Simulation summary

At the PET-OMat-S (machine-learned potential) level, tetragonal CaSi$_{2}$Al$_{2}$ (space group P4/nmm, tetragonal) shows a C$_{44}$ of 16.83 GPa and a Poisson's ratio (Voigt–Reuss–Hill average) of 0.431. According to GGA-PBEsol, SrSiN2 (space group I-42d) has an ω$_{max}$(Γ) of the simulation cell of 913.6 cm⁻¹.